When trigonal Ho2O2Se in P-3m1, #164 is calculated with DFT (PBEsol), the net magnetic moment μ is 1.6 μ_B/atom.
We ran DFT (PBE) on tetragonal GdCuSb2 in P4/nmm, #129 ((100)-plane biaxial strain: -1.5%) and found that its net magnetic moment μ is 1.7 μ_B/atom.
We ran DFT (PBE) on tetragonal CoF2 in P42/mnm, #136 ((001)-plane biaxial strain: -4.5%) and found that its net magnetic moment μ is 0.0 μ_B/atom.
We ran DFT (PBE) on tetragonal Y4CrCo2Ga16 in P4/mmm, #123 and found that its net magnetic moment μ is 0.1 μ_B/atom.
We ran LDA (VWN) on tetragonal CeBiSe2Cl2 in P4mm, #99 and found that its net magnetic moment μ is 0.1 μ_B/atom.
We ran WC on L11 NiCu ((0001)-plane biaxial strain: -1%) (remark: doubtful) and found that its net magnetic moment μ is 0.0 μ_B/atom.
When orthorhombic Ir3Co5 in Cmm2, #35 is calculated with DFT (PBE), the net magnetic moment μ is 0.9 μ_B/atom.
When trigonal Ce2YScO6 in P3m1, #156 (under an applied pressure of 6 GPa) is calculated with LAK, the net magnetic moment μ is 0.2 μ_B/atom.
When orthorhombic Lu3Cr2Ge3 in Cmcm, #63 is calculated with DFT (PBE), the net magnetic moment μ is 0.0 μ_B/atom.
When a two-dimensional (2D) nanosheet of HfMoSe2Te2 is calculated with HSEsol (remark: doubtful: differences from other cells or methods may come from unequal k-meshes, smearings or other settings), the net magnetic moment μ is 0.3 μ_B/atom.
When WMoCo6 in P-6m2 (+1.8% shear strain between [1-100] and [0001]) is calculated with DFT (PBEsol), the net magnetic moment μ is 0.2 μ_B/atom.
When VO in R-3m is calculated with PBEsol+U, the net magnetic moment μ is 0.0 μ_B/atom.
When W2VN3 in P-6 is calculated with DFT (PBEsol) (remark: doubtful), the net magnetic moment μ is 0.0 μ_B/atom.
We ran DFT (PBEsol) on YTi4Cu3O12 in Im-3 (-0.8% uniaxial strain along [111]) and found that its net magnetic moment μ is 0.0 μ_B/atom.
When monoclinic LiNiP2O7 in C2, #5 is calculated with AM05, the net magnetic moment μ is 0.1 μ_B/atom.
We ran PBE+U on RbVF6 in P42/mcm and found that its net magnetic moment μ is 0.0 μ_B/atom.
We ran WC on L12 Ni3Pt and found that its net magnetic moment μ is 0.6 μ_B/atom. When Ni3Pt (Pm-3m) is measured, the saturation moment per atom is 0.38 μB (Cu3Au type (L1_2), ordered, annealed, ordered; extrapolated to 0 K).
We ran DFT (LDA) on hexagonal MnVN2Br2 in P-6m2, #187 (+1.5% biaxial strain parallel to (0001), zero out-of-plane strain) and found that its net magnetic moment μ is 0.9 μ_B/atom.
We ran PBE+U on orthorhombic RbCoF4 in Amm2, #38 and found that its net magnetic moment μ is 0.2 μ_B/atom.
We ran PBE+U on hexagonal Li8CrO6 in P63cm, #185 and found that its net magnetic moment μ is 0.1 μ_B/atom.
When orthorhombic Sr2Mn2O5 in Pbam, #55 is calculated with PBE+U, the net magnetic moment μ is 0.9 μ_B/atom.
We ran WC on orthorhombic CoAg2Cu in Pmm2, #25 (under an applied pressure of 12 GPa) and found that its net magnetic moment μ is 0.4 μ_B/atom.
When tetragonal TiNbO4 in P-4m2, #115 (under an applied pressure of 1.5 GPa) is calculated with optB88-vdW, the net magnetic moment μ is 0.2 μ_B/atom.
We ran DFT (PBE) on G-phase Hf6Co16Ge7 and found that its net magnetic moment μ is 0.0 μ_B/atom.